Q: What does r²SCAN+rVV10 give for the band of the Si-O stretch of O bonded to Hf and Si (mixed with the Hf-O stretch of O bonded to Hf and Si; one mode per cell) at the reacting site after the step O-H* + HfCl4 → O-HfCl3* + HCl on α-quartz SiO2(0001) covered with geminal silanols at a density of 9.7 nm⁻² (computational cell 1.4 nm² in area) (remark: not checked against measurements; the product may have lower forms)?
A: The IR intensity per cell with the field normal to the surface is 170 km/mol.